{"compound": "ScWFe₄", "space_group": "F-43m", "method": "r²SCAN", "mean Bader charge (Sc) [e]": 1.53, "mean Bader charge (W) [e]": -0.15, "mean Bader charge (Fe) [e]": -0.35}
{"compound": "NaLiSbCl₆", "space_group": "P-31c", "method": "r2SCAN+rVV10", "nearest neighbours (Sb–Cl) [Å]": 2.52, "nearest neighbours (Li–Cl) [Å]": 2.54, "nearest neighbours (Na–Cl) [Å]": 2.79}
{"compound": "Tl2IF5", "space_group": "P-1", "method": "r2SCAN + spin-orbit coupling", "valence spin splitting [meV]": 0.00, "valence spin splitting coefficient α [eV Å]": 0.00, "conduction spin splitting [meV]": 0.00, "conduction spin splitting coefficient α [eV Å]": 0.00}
{"compound": "Y4Rh7Ge6", "space_group": "Im-3m", "method": "r²SCAN", "colour CIELAB (L*)": 79, "colour CIELAB (a*)": -1, "colour CIELAB (b*)": 8, "colour CIELAB (C*)": 8}
{"compound": "KLi₂BO₃", "space_group": "Pnma", "method": "r2SCAN shifted to the HSE06 gap", "refractive index at long wavelengths": 1.55, "electronic permittivity": 2.41, "refractive index at 589 nm": 1.56, "birefringence at long wavelengths": 0.033, "birefringence at 589 nm": 0.034, "Abbe number": 65}
{"compound": "PbVO₃", "space_group": "P4mm", "method": "r2SCAN+U", "electron density of states mass [m_e]": 13, "effective density of conduction states at 300 K [per cm³]": 1.1e+21, "distance to the next conduction band of its spin [eV]": 0.00, "hole mass [m_e]": 6.9, "hole density of states mass [m_e]": 15, "effective density of valence states at 300 K [per cm³]": 1.4e+21}
{"compound": "Ba2Pt6AsP", "space_group": "R-3m", "method": "r²SCAN", "states at Fermi level with spin-orbit coupling [per eV per atom]": 0.43}
{"compound": "In₂CrF₄", "space_group": "P2/m", "method": "r²SCAN", "mean spins with what they induce (Cr) [μB]": 3.89}
{"compound": "VPd₆Cu₂", "space_group": "C2/m", "method": "r²SCAN", "net moment [μB/atom]": 0.00}
{"compound": "Y3Te4", "space_group": "C2/m", "method": "r2SCAN+rVV10", "width of hyperbolic range [eV]": 0.00, "mean interband ε2 from 800 to 2500 nm": 1.8}
{"compound": "Mg3Pt4Al", "space_group": "P4/mmm", "method": "r²SCAN", "volume [Å³/atom]": 15.2}
{"compound": "Gd2S3-type yttrium(III) oxide", "space_group": "Pnma", "expt.": "Y2O3 (Ia-3): band gap 5.6 eV (approximate)", "method": "r²SCAN", "calculated band gap [eV]": 3.30}